Computed values

β-CuCNS [P63mc], niobium at the copper position (Nb_Cu), site fraction 1/8 | r2SCAN | energy of substitution 2.46 eV
face-centered cubic Zr (110) surface, 4.7 Å thick layer | r2SCAN | average nearest-neighbour interatomic distance 3.035 angstrom | distance between the top and bottom atomic planes of the slab 2.977 angstrom | minimum nearest-neighbour distance 2.977 angstrom